Computed values

Within rev-vdW-DF2//r2SCAN+rVV10, the reaction O-H* + SiH2I2 → O-SiHI2* + H2 on amorphous SiO2 film surface with an areal OH density of 4.1/nm² (1.45 nm² cell) (remark: not checked against measurements; one patch of a glass that a learned potential made; the slab has a lower form) is found to have a reaction energy (from the separated reactants to the adsorbed products) of -1.02 eV, a reaction energy (from the separated reactants to the separated products) of -0.98 eV and a desorption energy of the gaseous product of 0.05 eV.